Simulation summary

| Crystal | Symmetry | Theory | Mean distance from the Nb site to its 12 nearest neighbours [Å] |
|---|---|---|---|
| monoclinic AuNb | P2₁/m, no. 11 | DFT (r2SCAN) | 2.935 |
| monoclinic ordered WNbSi₁.₅Ge₀.₅ | Pm, no. 6 | DFT (r2SCAN) | 2.882 |
| Nb4CuAgAl6 | C2/m | DFT (r2SCAN) | 2.838 |